| Formula | Symmetry | Case | Method | Remark | Result |
|---|---|---|---|---|---|
| SrVNiAs<sub>2</sub> | No. 119 | neutral Ni-site vacancy (v<sub>Ni</sub>), 25-atom cell | PBEsol+DMFT | - | maximum PM-phase persistent d-shell moment 0.999 μ_B; largest instantaneous d-shell magnetic moment 2.129 μ_B |
| LiPdH | P4/mmm | neutral Li vacancy, 48-atom cell | BEEF-vdW | - | D(E) averaged from about 0.4 eV below to about 0.4 eV above E<sub>F</sub> 0.138 states/eV per atom |
| Na<sub>2</sub>TiNi<sub>2</sub>S<sub>4</sub> | No. 12 | - | HSE06 | - | calculated band gap 0.00 eV |
| cubic antiperovskite Ca3GeO | Pm-3m | Cu substituting for Ca, 1 in 21 | r²SCAN+rVV10 | doubtful: it includes the strain energy of another functional's geometry | substitution energy E<sub>sub</sub> 3.11 eV |
| FeSeS (001) | No. 198 | 13.8 Å film | HSE06 | - | avg. NN distance r<sub>NN</sub> 2.250 angstrom; film thickness (nucleus to nucleus) 12.64 angstrom; shortest nearest-neighbor distance 2.216 angstrom |
| In<sub>5</sub>S<sub>8</sub> | No. 119 | In-site Ge (Ge<sub>In</sub>) (4-fold site), 1 in 10 | LDA | - | D(E) averaged from about 0.4 eV below to about 0.4 eV above E<sub>F</sub> 0.560 states/eV per atom |
| ZrCuGaSe3 | Cmcm | (110) surface, 10.8 Å film | MS1 | - | ionization potential (IP) 5.04 eV |
| BaAg2Bi2 | P-1 | - | HSE06 | - | D(E) averaged from about 0.4 eV below to about 0.4 eV above E<sub>F</sub> 0.257 states/eV per atom |
| Ca2MgSe3 | Immm | - | HSE06 | - | calculated maximum gap around the Fermi energy 3.258 eV; calculated highest occupied to lowest unoccupied eigenvalue gap 3.258 eV |
| In<sub>2</sub>Ga<sub>5</sub>Sb<sub>7</sub> | No. 1 | neutral Sb-site vacancy (V<sub>Sb</sub>) (site 3 of 7), 28-atom cell, from the pure elements | PET-OMat-S (machine-learned potential) | - | defect formation energy 1.96 eV |
| AmOCl | No. 129 | Cl-site Br (Br<sub>Cl</sub>), 1 in 8 | PBEsol+SOC | - | net spin magnetic moment per cell 45.17 μ_B; largest single-site spin moment (m<sub>max</sub>) 5.631 μ_B; highest atom-resolved orbital moment m<sub>L</sub> in absolute value 1.753 μ_B |
| Ra<sub>2</sub>ScCuO<sub>4</sub> | No. 123 | - | r2SCAN | - | lattice constant a 4.202 angstrom; lattice parameter c 7.977 angstrom |